O3-NiO₂ by r2SCAN+U+rVV10 => Ni phonon band center 378 cm⁻¹, O phonon band center 533 cm⁻¹
Hg₂CdSe₂S [Cmc2₁] by r2SCAN+rVV10 => DOS-weighted average phonon frequency ωav 124 cm⁻¹, ΘD from the first moment of the phonon DOS 239 K, largest gap in the vibrational density of states (VDOS) 58 cm⁻¹, vibrational energy at 0 K 23.1 meV atom⁻¹, cv at 298 K 0.204 J/g·K
BaAg₂SiTe₂Se₂ [C2] by r2SCAN+rVV10 => Ag phonon band center 67 cm⁻¹, Ba phonon band center 75 cm⁻¹, Si phonon band center 344 cm⁻¹, Te phonon band center 102 cm⁻¹, Se phonon band center 131 cm⁻¹
RbMnSb [P4/nmm] by r2SCAN+rVV10 => Rb phonon band center 78 cm⁻¹, Mn phonon band center 145 cm⁻¹, Sb phonon band center 105 cm⁻¹
pyrite-type AuSb₂ by r²SCAN => Au phonon band center 89 cm⁻¹, Sb phonon band center 115 cm⁻¹
TlSbP₂S₆ [P2₁] by r2SCAN+rVV10 => Tl phonon band center 41 cm⁻¹, Sb phonon band center 98 cm⁻¹, P phonon band center 404 cm⁻¹, S phonon band center 232 cm⁻¹
NiCrO(PO₄) [C2/c] by r2SCAN+U => Ni phonon band center 226 cm⁻¹, Cr phonon band center 321 cm⁻¹, P phonon band center 656 cm⁻¹, O phonon band center 522 cm⁻¹
MgInCrO4 [P4122] by r2SCAN+U => Mg phonon band center 329 cm⁻¹, In phonon band center 181 cm⁻¹, Cr phonon band center 317 cm⁻¹, O phonon band center 457 cm⁻¹
NaPrTe₂ [Fd-3m] by r2SCAN+rVV10 => Na phonon band center 128 cm⁻¹, Pr phonon band center 98 cm⁻¹, Te phonon band center 93 cm⁻¹
Na2MoO2F4 [P21/c] by r²SCAN => Na phonon band center 189 cm⁻¹, Mo phonon band center 282 cm⁻¹, O phonon band center 442 cm⁻¹, F phonon band center 293 cm⁻¹
Sr₂CaTeO₆ [P2₁/c] by r²SCAN => Sr phonon band center 129 cm⁻¹, Ca phonon band center 262 cm⁻¹, Te phonon band center 265 cm⁻¹, O phonon band center 415 cm⁻¹
quartz-type BAsO₄ [P3₁21] by r²SCAN => B phonon band center 804 cm⁻¹, As phonon band center 343 cm⁻¹, O phonon band center 538 cm⁻¹
Al₅As₂PSe₃ [Pmm2] by r²SCAN => Al phonon band center 308 cm⁻¹, As phonon band center 180 cm⁻¹, P phonon band center 301 cm⁻¹, Se phonon band center 142 cm⁻¹
AuGaO₂ [P6₃/mmc] by r²SCAN => DOS-weighted average phonon frequency ωav 322 cm⁻¹, ΘD from the first moment of the phonon DOS 617 K, largest gap in the vibrational density of states (VDOS) 0 cm⁻¹, vibrational energy at 0 K 59.8 meV atom⁻¹, cv at 298 K 0.265 J/g·K
La₃CuO₂S₃ [Pnma] by r²SCAN => La phonon band center 126 cm⁻¹, Cu phonon band center 118 cm⁻¹, O phonon band center 363 cm⁻¹, S phonon band center 219 cm⁻¹
Ruddlesden–Popper KLaTiO₄ by r²SCAN => K phonon band center 146 cm⁻¹, La phonon band center 135 cm⁻¹, Ti phonon band center 346 cm⁻¹, O phonon band center 383 cm⁻¹
KLuP₂O₇ [P2₁/c] by r²SCAN => K phonon band center 96 cm⁻¹, Lu phonon band center 135 cm⁻¹, P phonon band center 648 cm⁻¹, O phonon band center 508 cm⁻¹
SrCaZnSbAs [Cmc2₁] by r2SCAN+rVV10 => Sr phonon band center 102 cm⁻¹, Ca phonon band center 186 cm⁻¹, Zn phonon band center 128 cm⁻¹, Sb phonon band center 110 cm⁻¹, As phonon band center 143 cm⁻¹
stannite Cu₂HgSnSe₄ [I-42m] by r²SCAN => DOS-weighted average phonon frequency ωav 127 cm⁻¹, ΘD from the first moment of the phonon DOS 244 K, largest gap in the vibrational density of states (VDOS) 23 cm⁻¹, vibrational energy at 0 K 23.7 meV atom⁻¹, cv at 298 K 0.252 J/g·K
Zn₂Al₃CrO₈ [R-3m] by r2SCAN+U => Zn phonon band center 200 cm⁻¹, Al phonon band center 425 cm⁻¹, Cr phonon band center 345 cm⁻¹, O phonon band center 518 cm⁻¹
In₂BiSb [I-42d] by r2SCAN+rVV10 => In phonon band center 110 cm⁻¹, Bi phonon band center 84 cm⁻¹, Sb phonon band center 118 cm⁻¹
MnCoIrSi [F-43m] by r²SCAN => Mn phonon band center 260 cm⁻¹, Co phonon band center 202 cm⁻¹, Ir phonon band center 132 cm⁻¹, Si phonon band center 290 cm⁻¹
La3Re2O10 [C2/m] by r²SCAN => La phonon band center 123 cm⁻¹, Re phonon band center 207 cm⁻¹, O phonon band center 427 cm⁻¹
ZnO [P3m1] by r²SCAN => Zn phonon band center 185 cm⁻¹, O phonon band center 452 cm⁻¹